Computed values

[PBEsol] ZnCd5Te2S2Se2 (space group Cm, #8): cell volume per atom = 27.7 A^3/atom